Task: estimate the r2SCAN result for a (100)-oriented orthorhombic TaCo₅ surface (Cmmm) (3.6 Å film) (remark: doubtful).
Answer: degree of spin polarisation around E_F -25.98 %